DFT results

bare a-InGaZnO$_4$, F atom (bonded to B, and to Zn of the surface) of intact adsorbed BF3, coverage 0.86 per nm² / r2SCAN on r2SCAN+rVV10 geometries (remark: one small patch, and a learned potential made the glass) / ground-state Bader charge of F: -0.83 e / Bader charge on F in the core-hole state, including the charge of the hole: -0.05 e / Bader electrons gained by the adsorbate upon core-hole creation (overestimates the charge transfer): 0.17
dissociative ionization of gas-phase GaH$_3$(C$_2$H$_4$) by electron impact to give GaH$_2$(C$_2$H$_4$)⁺ + H + 2e⁻ / r2SCAN-D4//ωB97X-D3(BJ) (remark: not checked against measurements) / E$_{th}$ (thermochemical, 0 K): 9.54 eV
gas-phase dissociation LaMe3 → LaMe2 + CH3 / r2SCAN-D4//ωB97X-D3(BJ) (remark: not checked against measurements) / energy required to break the bond at T = 0 K: 2.50 eV
reaction Ir(hfac)(CO)2* + H* → Ir(CO)2* + Hhfac* on Ir(111), Hhfac: hexafluoroacetylacetone (enol), hfac: hexafluoroacetylacetonate / optB88-vdW//rev-vdW-DF2 (remark: this method puts whole depositions too far uphill) / reaction energy with each species adsorbed separately: 0.16 eV